{"formula": "film of AlN (112̄0) (P6₃mc) on HfO₂ (010) (Pbca)", "xc": "r2SCAN+rVV10", "work of separation W_sep [J/m2]": 4.75, "minimum distance across the interface d_min [Å]": 1.76, "interface dipole Δ [eV]": -0.91}
{"formula": "WP2 on GaN(10-10)", "xc": "r²SCAN", "interface energy [J/m2]": 1.64}
{"formula": "β-(AlₓGa₁₋ₓ)₂O₃ (x = 0.25)/β-Al₀.₇₅In₀.₅Ga₀.₇₅O₃ grown on β-Ga₂O₃(010)", "xc": "a dielectric-dependent hybrid with spin–orbit coupling", "band offset CBM(β-Al₀.₇₅In₀.₅Ga₀.₇₅O₃) − CBM(β-Al₀.₅Ga₁.₅O₃) [eV]": -0.506, "calculated E_g(β-Al₀.₅Ga₁.₅O₃) [eV]": 5.440, "calculated E_g(β-Al₀.₇₅In₀.₅Ga₀.₇₅O₃) [eV]": 4.960}
{"formula": "P63/mmc Sc2O2S(0001) on Fm-3m ZrO2(111)", "xc": "r2SCAN+rVV10", "work of separation W_sep [J/m2]": 2.60, "minimum distance across the interface d_min [Å]": 2.07, "interface dipole Δ [eV]": -0.75}
{"formula": "Pbcn W2C(010) on P6/mmm TaB2(0001)", "xc": "r2SCAN+rVV10", "work of separation W_sep [J/m2]": 5.65, "minimum distance across the interface d_min [Å]": 2.14, "contact potential difference Φ(W₂C) − Φ(TaB₂) [eV]": -0.14}
{"formula": "Fm-3m Cs2PbCl6(100) on P4/mbm KAlF4(001)", "xc": "r2SCAN+rVV10", "work of separation W_sep [J/m2]": 0.15, "minimum distance across the interface d_min [Å]": 3.12, "interface dipole Δ [eV]": 0.53}
{"formula": "film of Co₂MnSi (110) (Fm3̄m) on Ag (110) (Fm3̄m)", "xc": "r2SCAN+rVV10", "work of separation W_sep [J/m2]": 2.52, "minimum distance across the interface d_min [Å]": 2.60, "contact potential difference Φ(Co₂MnSi) − Φ(Ag) [eV]": 0.49}
{"formula": "interface between TaIr₃ and 6H-SiC (0001̄)", "xc": "r2SCAN with HSE06 band edges", "remark": "this method failed its lab check", "φ_Bn [eV]": 0.48, "φ_Bp [eV]": 2.43}
{"formula": "V(110) on YOF(0001) (rhombohedral oxyfluoride structure)", "xc": "r2SCAN+rVV10", "interfacial distance [Å]": 2.21}
{"formula": "interface between ZrRh₃ and c-BN (001)", "xc": "r²SCAN", "interface energy [J/m2]": 3.73}
{"formula": "film of Ca(OH)₂ (0001) (P3̄m1) on CoSi₂ (111) (Fm3̄m)", "xc": "r2SCAN+rVV10", "remark": "an idealized interface; this method failed its lab check", "reciprocal of the frozen-ion interface capacitance per unit area [m²/F]": 4.3, "added EOT (electronic response only) [Å]": 1.5}
{"formula": "interface between Cu₂As and 6H-SiC (0001)", "xc": "r²SCAN", "interface energy [J/m2]": 1.54}
{"formula": "B₆As (0001) (R3̄m) on Cu₂O (111) (Pn3̄m)", "xc": "r2SCAN+rVV10 with HSE06 band edges", "band offset VBM(B₆As) − VBM(Cu₂O) [eV]": -0.22, "band offset CBM(B₆As) − CBM(Cu₂O) [eV]": 1.22}
{"formula": "film of HfO₂ (001) (P4₂/nmc) (distorted by relaxation) on TaN (100) (Fm3̄m)", "xc": "r2SCAN+rVV10", "remark": "an idealized interface; this method failed its lab check", "ion-relaxed inverse interfacial capacitance C_i⁻¹ [m²/F]": 0.4, "extra SiO₂-equivalent thickness with electronic and lattice screening [Å]": 0.1}
{"formula": "R3m MoS2(0001) on Pmc21 AlInN2(010) [wurtzite (10-10)]", "xc": "r2SCAN+rVV10 with HSE06 band edges", "band offset VBM(MoS₂) − VBM(AlInN₂) [eV]": 0.13, "band offset CBM(MoS₂) − CBM(AlInN₂) [eV]": -0.97}
{"formula": "film of NaH (100) (Fm3̄m) on AlN (101̄0) (P6₃mc)", "xc": "r2SCAN+rVV10", "work of separation W_sep [J/m2]": 1.22, "minimum distance across the interface d_min [Å]": 1.72, "interface dipole Δ [eV]": -2.97}